compound	symmetry	case	theory	remark	highest Γ-point phonon frequency [1/cm]
SnSi6C	Pm	-	PET-OMat-S (machine-learned potential)	without LO-TO splitting	708
ordered Zr0.5Ti0.5Si	No. 11	-	SevenNet-l3i5 (machine-learned potential)	without LO-TO splitting	411
S2Se2SnTi	No. 156	-	r2SCAN+rVV10	without LO-TO splitting	351
N4TaTiV2	No. 25	-	MACE-MPA-0 (machine-learned potential)	without LO-TO splitting	558
GaS3Sb3Se3	No. 146	at the lattice parameters of In3GaS3Se3	PBEsol	without LO-TO splitting	302
Rh3Ru	No. 47	-	PBEsol	without LO-TO splitting	236
AuNiRh4	No. 123	-	GAM	without LO-TO splitting	247
IrRh3	No. 221	uniaxially strained by +1.5% along [001]	PBEsol	without LO-TO splitting	231
ruthenium monosilicide (RuSi)	No. 129	-	r2SCAN	without LO-TO splitting	421
BaSr2Ga	P4mm	-	PBEsol	without LO-TO splitting	115
BaHMgP	No. 186	-3% (0001) biaxial strain	PBEsol+D3(BJ)+SOC	without LO-TO splitting	1195
ordered In0.4Ga0.6P0.4As0.6	No. 44	-2% (001) biaxial strain	r2SCAN	without LO-TO splitting	361
Al2GeTe	No. 122	+1.5% shear deformation between [100] and [001]	PBEsol	without LO-TO splitting	381
LaNi4Cu	F-43m	-	r2SCAN	without LO-TO splitting	297
Ba4BiSbO8	Cmmm	-	r2SCAN+D3(BJ)	without LO-TO splitting	705
BiLiRb2	No. 63	-	PET-OMat-S (machine-learned potential)	without LO-TO splitting	392